Calculated properties

[r2SCAN+rVV10] bare (101̄0)-oriented wurtzite ZnO substrate, reaction HfCl4 → HfCl3* + Cl* (dissociative adsorption), surface cell area 1.34 nm² (remark: this method missed its lab check on barriers): activation barrier from the adsorbed state = 0.39 eV, ΔE‡ measured from the infinitely separated reactants = -3.66 eV, reverse activation barrier Ea(rev) = 0.16 eV
[HSE06] wurtzite Al₀.₇₅Sc₀.₂₅N alloyed with Ga at 8.33% of the cation sites, single-domain, fully relaxed Al₃₂Sc₁₂Ga₄N₄₈ supercell, one special quasi-random structure (remark: not checked against measurements): elastic tensor component C11 = 330 GPa, elastic tensor component C12 = 147 GPa, elastic tensor component C13 = 128 GPa, elastic tensor component C33 = 254 GPa, elastic tensor component C44 = 105 GPa
[r2SCAN] a-InGaZnO (In:Ga:Zn = 1:3:2), Ga atom (bonded to 4 O; 3.56 Å from the defect) (the higher in coupling of 2 such) at an O vacancy holding one H (charge -1; as H on metal; the missing O was bonded to 3 Ga; nearest metals Ga at 1.6 Å, Ga at 1.8 Å, Ga at 2.1 Å, Ga at 3.4 Å and Ga at 3.6 Å) (remark: such values missed their lab check; a learned potential made the glass; metals trap two of the electrons, and in HSE06 such forms are almost never as stable as charge +1): ⁷¹Ga quadrupole coupling constant (C_Q) = 15.4 MHz, asymmetry ηQ of the quadrupole coupling tensor = 0.21
[r2SCAN] Pb₂ZrTiO₆ (PZT 50/50) [R3m, rhombohedral], tantalum interstitial (remark: the spin is unsure; a lower state may be missing; the guest may have taken a host atom's site): no. of unpaired e⁻ (charge +5) = 0.0, no. of unpaired e⁻ (charge +4) = 1, no. of unpaired e⁻ (charge +3) = 0.0
[RPBE on r2SCAN+rVV10 geometries] lone Sr atom on a substrate-free pristine 1H-MoTe₂ single layer (remark: not checked against measurements; assumes that the spin changes freely): barrier to cross the sheet from its landing position = 3.13 eV
[ωB97M-V//PBE0-D3(BJ)] gas-phase reaction Ge(hmds)2 + HF → GeF(hmds) + SiMe3(NHSiMe3), hmds: bis(trimethylsilyl)amido (remark: not checked against measurements; the reactants first form a complex; the barrier from the reactants' complex may be much higher): enthalpy of activation at 298 K (one step, relative to separated reactants) = -13.2 kJ mol⁻¹, Gibbs free energy of activation at 298 K and 1 bar (one step, relative to separated reactants) = 31 kJ mol⁻¹, Gibbs free energy of activation at 500 K and 1 bar (one step, relative to separated reactants) = 61 kJ mol⁻¹, Gibbs free energy of activation at 700 K and 1 bar (one step, relative to separated reactants) = 92 kJ mol⁻¹
[HSE06] GaAl7N8 [Cm], interstitial Cr, an ordered alloy (remark: a lower state may be missing; a further charge may be stable; this method missed its lab check): maximum stable charge state, q_max = 3 e, lowest thermodynamically stable charge state = 0.00 e
[DD-r2SCAN] monoclinic hafnium dioxide [P2₁/c, monoclinic], bromine-for-oxygen substitution, 3-fold Hf-coordinated O site, mean distance 2.08 Å, total magnetic moment 1 μB for q = 0 and 0 μB for q = -1: ΔQ in the one-dimensional configuration coordinate diagram (0/-1) = 1.97 amu^½ Å, maximum displacement of any atom between the q = 0 and q = -1 geometries = 0.13 angstrom
[r2SCAN] a-InGaZnO (In:Ga:Zn = 3:2:1), Zn atom (neighbours O at 2.03, 2.04, 2.11, 2.20 and 2.35 Å; H at 1.77 Å; nearest metal Zn at 2.84 Å; 1.77 Å from the defect) at an O vacancy holding one H (charge 0; as H on metal; the missing O was bonded to 1 In, 2 Ga and 1 Zn; nearest metals In at 1.8 Å, Ga at 2.0 Å, Zn at 2.2 Å, Ga at 2.5 Å and Ga at 3.5 Å) (remark: not checked against measurements; a learned potential made the glass; it may ionize in a larger cell; the isotropic part lacks core polarization; this form is never the stable one in HSE06): isotropic ⁶⁷Zn hyperfine coupling constant = 82.9 MHz, principal ⁶⁷Zn hyperfine coupling constant of smallest magnitude = 75.9 MHz, principal ⁶⁷Zn HFCC (middle in magnitude) = 77.6 MHz, ⁶⁷Zn hyperfine tensor eigenvalue of greatest magnitude = 95.4 MHz
[r2SCAN+rVV10//rev-vdW-DF2] bond cleavage in CH₃C(O)CHC(CH₂)O* yielding CH₃CCHC(CH₂)O* and O* on the Co/Si-terminated (100) facet of CoSi decorated with Si adatoms at 15.4 nm⁻², 1.17 nm² surface supercell (remark: the same calculation in rev-vdW-DF2 missed its lab check on clean surfaces' barriers; the surface itself rearranges; an adsorbed state may be short-lived; the layer rearranges into a higher form than its reference, and a lower one may exist; the slab's lower magnetic state isn't used): energy barrier for the surface reaction from the adsorbed initial state = 0.29 eV
[r2SCAN+rVV10//rev-vdW-DF2] WAl₄ [Cm, monoclinic] (remark: not checked against measurements): Gf at 200 °C (harmonic phonon calculation) = -0.123 eV/atom, Gf at 300 °C (harmonic phonon calculation) = -0.119 eV/atom, Gf at 400 °C (harmonic phonon calculation) = -0.115 eV/atom
[r2SCAN+rVV10] orthorhombic Pca2_1 ZrO₂:La (6.25% of cation sites) with compensating vacancies on 1.56% and additional uncompensated vacancies on 3.12% of the O sites, fully relaxed, single Zr₃₀La₂O₆₁ SQS (remark: the gap is narrow, which makes responses unsure): average transverse effective charge Z*T of La = 4.05 e, average transverse effective charge Z*T of Zr = 5.27 e, average transverse effective charge Z*T of O = -2.73 e
[PBEsol] AlN (aluminum nitride), Mnᵢ migration, path: the lowest for long-range travel within one plane, charge +2 (remark: the supercell may bias an open shell's anisotropy; not checked against measurements): biaxial strain sensitivity of the activation energy for migration, (001) plane, tension positive = 87 meV/%, minimum strain derivative of the migration barrier over orientations, uniaxial stress along [100] (tensile strain positive) = 28 meV/%, largest (most positive) strain coefficient of the migration energy among orientations, under uniaxial tension along [100] = 35 meV/%
[r2SCAN+rVV10] clean Mo(110) surface, reaction MoO2(acac)2 → C10H13MoO6* + H* (by C-H scission; MoO2(acac)2 = bis(acetylacetonato)dioxomolybdenum) at a full inhibitor layer of acetic acid (bound by AcOH → C2H3O* + O* + ½ H2; 3.9 per nm²), less one molecule per cell,, 1.54 nm² surface unit cell (remark: not checked against measurements; no path to this product was searched): ΔEr for forming the adsorbed products from the non-interacting reactants = -3.34 eV
[ωB97M-V//ωB97X-D3(BJ)] MoOFCl⁻(g) → MoOF⁻(g) + Cl(g) (remark: not checked against measurements): energy of dissociation at 0 K = 4.95 eV
[PBE0-D3(BJ)//ωB97X-D3(BJ)] electron-impact ion-pair formation from gas-phase La(SiH₃)Cl₂ yielding LaCl₂⁺ and SiH₃⁻ (remark: not checked against measurements): thermodynamic energy threshold E_thr at 0 K = 6.94 eV